At the DD-RSH-CAM, as a correction to r2SCAN level, the ordered Mg0.8Hg0.2S(11-20) surface (space group R3m, rhombohedral) shows a DD-RSH-CAM electron affinity of 3.52 eV and a DD-RSH-CAM ionization potential of the most stable surface of 6.69 eV.
According to r²SCAN, AlGa2AsTe3 (space group P2221, orthorhombic) has a theoretical density of 5.11 g/cc, a decomposition energy (negative if stable) of 29 meV per atom and a cohesion energy of 3.15 eV/atom.